Simulation summary

With r²SCAN + harmonic transition-state theory, we obtain for interstitial H (H_i) diffusion in TaSi2 (P6222, hexagonal) (no tunneling, in the slowest direction, within the (001) plane) (remark: not checked against measurements) a log10 diffusivity (m²/s, T = 100 °C) of -12.9, a log10 diffusivity (m²/s, T = 400 °C) of -10.0, a log10 diffusivity (m²/s, T = 800 °C) of -8.7, an Arrhenius activation energy Ea of diffusion at 400 °C of 0.47 eV and a log10 of the diffusion pre-exponential factor D0 (m²/s) at 400 °C of -6.5.